DFT-r2SCAN predicts that Pb4RhSb3O13 in R3m has an electron density-of-states effective mass of 0.32 m_e, a conduction band effective density of states Nc at room temperature of 4.5e+18 per cm³, an energy separation to the next conduction band of 1.74 eV, an effective mass (holes) of 1.9 m_e, a m*_DOS,h of 3.5 m_e and a Nv at room temperature of 1.7e+20 per cm³. DFT-r2SCAN predicts that CaAu4Si in Cmcm has a computed band gap of 0.00 eV. DFT-r2SCAN gives KNaAgPS4 in I-4 an electron density-of-states effective mass of 1.3 m_e, a conduction band effective density of states Nc at room temperature of 3.8e+19 per cm³, an energy separation to the next conduction band of 1.07 eV, an effective mass (holes) of 1.4 m_e, a m*_DOS,h of 1.3 m_e and a Nv at room temperature of 3.9e+19 per cm³. DFT-HSE06 gives VO2 in Pnma a largest unsigned sphere-projected magnetic moment among vanadium sites of 0.74 μB.